Computed values

r²SCAN+rVV10 gives V2Ba3O3S4 [P6_3] a D(E) averaged from about 0.4 eV below to about 0.4 eV above EF of 0.172 states/eV per atom, a spin polarization near the Fermi level of 99.33 % and a largest atomic spin magnetic moment of 1.861 μB.
DFT (PBEsol) predicts that HfGa2-type Al2Ti (external pressure of 10 GPa) has a D(E) averaged from about 0.4 eV below to about 0.4 eV above EF of 0.415 states/eV per atom.
r²SCAN+SOC gives RhVTi [P2/c] ((001) biaxial strain, ε = +3%) a D(E) averaged from about 0.4 eV below to about 0.4 eV above EF of 1.018 states/eV per atom.
r²SCAN+D3(BJ)-ATM+SOC predicts that WTaSSe3 [P-3m1] (external pressure of 6 GPa) has a D(E) averaged from about 0.4 eV below to about 0.4 eV above EF of 0.311 states/eV per atom.
DFT (PBEsol) predicts that Au3AgPd20 [I4/mmm] (uniaxial strain ∥ [110]: +2.4%, transverse dimensions constant) has a D(E) averaged from about 0.4 eV below to about 0.4 eV above EF of 1.490 states/eV per atom, a strain energy per atom of 6.051 meV per atom and a stress along the uniaxial loading direction (positive for tension) of 5.127 GPa.
SG4 predicts that Ag3Te6BrCl2 [P1] (external pressure of 6 GPa) (remark: doubtful: the average over energy may be far from the value at the Fermi level itself, and can even change the other way) has a D(E) averaged from about 0.4 eV below to about 0.4 eV above EF of 0.241 states/eV per atom.
HSE06 hybrid DFT gives ScCdMgN [R3m] a D(E) averaged from about 0.4 eV below to about 0.4 eV above EF of 0.370 states/eV per atom.
BEEF-vdW gives Pd3AuSn2Sb6 [R-3] a D(E) averaged from about 0.4 eV below to about 0.4 eV above EF of 0.496 states/eV per atom.
BEEF-vdW predicts that IrLa4O7 [C2/m] (uniaxial strain ∥ [010]: -4.5%, transverse dimensions constant) has a D(E) averaged from about 0.4 eV below to about 0.4 eV above EF of 0.126 states/eV per atom.
MS2 gives MoFe2 [P6_3/mmc] ((11-20) biaxial strain, ε = +0.75%) a D(E) averaged from about 0.4 eV below to about 0.4 eV above EF of 1.000 states/eV per atom, a spin polarization near the Fermi level of 0.04 % and a largest atomic spin magnetic moment of 1.548 μB.
HSE06 hybrid DFT predicts that SnIn7Pt4Rh2 [Pm] (uniaxial strain ∥ [100]: +1.6%, transverse dimensions constant) has a D(E) averaged from about 0.4 eV below to about 0.4 eV above EF of 0.410 states/eV per atom.
HSE06 hybrid DFT predicts that PbRhHf [Pnma] (-0.75% strain applied along the [100] axis) has a D(E) averaged from about 0.4 eV below to about 0.4 eV above EF of 0.452 states/eV per atom.
rev-vdW-DF2 predicts that SnHfS2Te2 [Imma] ((001) biaxial strain, ε = -2.4%) has a D(E) averaged from about 0.4 eV below to about 0.4 eV above EF of 0.349 states/eV per atom, a strain energy per atom of 5.920 meV per atom and a mean in-plane stress σ∥ (positive = tensile) of -1.478 GPa.
r2SCAN meta-GGA gives InZr6Hf [Amm2] (-0.8% strain applied along the [001] axis) a D(E) averaged from about 0.4 eV below to about 0.4 eV above EF of 1.153 states/eV per atom, a strain energy per atom of 0.440 meV per atom and a stress along the uniaxial loading direction (positive for tension) of -0.879 GPa.
DFT (PBEsol) predicts that Fe5Ge7 [I4mm] has a D(E) averaged from about 0.4 eV below to about 0.4 eV above EF of 0.778 states/eV per atom, a spin polarization near the Fermi level of -38.86 % and a largest atomic spin magnetic moment of 1.239 μB.
DFT (PBEsol) predicts that Co2Nb [P6_3/mmc] (-4.5% (10-10) biaxial strain, out-of-plane dimension fixed) has a D(E) averaged from about 0.4 eV below to about 0.4 eV above EF of 1.336 states/eV per atom, a spin polarization near the Fermi level of -2.89 %, a largest atomic spin magnetic moment of 0.287 μB, a strain energy per atom of 105.7 meV per atom and a mean in-plane stress σ∥ (positive = tensile) of -34.50 GPa.
HSE06 hybrid DFT gives GaHf4S8 [F-43m] a D(E) averaged from about 0.4 eV below to about 0.4 eV above EF of 0.336 states/eV per atom, a Hill shear modulus of 22.17 GPa, an E_VRH of 55.81 GPa, a second-order elastic constant C11 of 66.49 GPa, a second-order elastic constant C12 of 24.56 GPa and a second-order elastic constant C44 of 23.01 GPa.
WC predicts that ordered TiTa0.5Nb0.5Co6 [P4/mmm] has a D(E) averaged from about 0.4 eV below to about 0.4 eV above EF of 1.257 states/eV per atom.
r2SCAN meta-GGA predicts that Ni14CoMn [Amm2] (-3.6% strain applied along the [010] axis) has a D(E) averaged from about 0.4 eV below to about 0.4 eV above EF of 1.036 states/eV per atom, a spin polarization near the Fermi level of -71.87 %, a largest atomic spin magnetic moment of 3.478 μB, a strain energy per atom of 14.15 meV per atom and a stress along the uniaxial loading direction (positive for tension) of -12.31 GPa.
HSE06 hybrid DFT gives Co6GaAl5 [Cmmm] (+0.5% biaxial strain in the (001) plane) a D(E) averaged from about 0.4 eV below to about 0.4 eV above EF of 0.266 states/eV per atom, a strain energy per atom of 0.695 meV per atom and a mean in-plane stress σ∥ (positive = tensile) of 2.027 GPa.
PBEsol+SOC gives AlNiCoNb [F-43m] a D(E) averaged from about 0.4 eV below to about 0.4 eV above EF of 0.947 states/eV per atom and a max. abs. orbital moment on a single atom of 0.018 μB.
DFT-LDA gives CsNpAgS3 [Cmcm] a D(E) averaged from about 0.4 eV below to about 0.4 eV above EF of 1.091 states/eV per atom, a spin polarization near the Fermi level of 99.98 % and a largest atomic spin magnetic moment of 3.187 μB.
DFT-LDA predicts that Pd2Co [Cmcm] (magnetic ordering: 90° spiral) has a D(E) averaged from about 0.4 eV below to about 0.4 eV above EF of 1.659 states/eV per atom, a largest atomic spin magnetic moment of 1.760 μB and an E − E(parallel-spin start) of 171.1 meV per Co atom.
MVS predicts that Zr5Al4 [P63/mcm] has a D(E) averaged from about 0.4 eV below to about 0.4 eV above EF of 0.716 states/eV per atom.